Calculations on an In atom (bonded to 6 O; 2.60 Å from the defect) at an O vacancy holding two H (charge +2; as one H on metal and a hydroxyl; the missing O was bonded to 2 In, 1 Ga and 1 Zn; nearest metals In at 2.0 Å, Zn at 2.1 Å, Ga at 2.3 Å, In at 2.8 Å and Zn at 3.2 Å) in amorphous-phase InGaZnO$_{4}$ with DFT-r2SCAN (remark: not checked against measurements; a learned potential made the glass; without the cell's charged background, about 0.2 eV higher per unit of positive charge; with the core hole its sign may differ) yield an initial-state In 1s binding-energy shift (relative to its element's mean in the defect-free film) of 0.37 eV and an initial-state In 1s binding-energy shift (relative to the same atom without the defect) of 0.39 eV.